Task: estimate the PBEsol on r2SCAN geometries result for substitutional Cu on the Ta site in amorphous Ta50C25N25 (average over sites) (remark: not checked against measurements; a learned potential made the glass; only 2 sites gave a value; sites were chosen for an easy hop of the host's atom).
Answer: barrier to hop into a neighbouring Ta vacancy 0.40 eV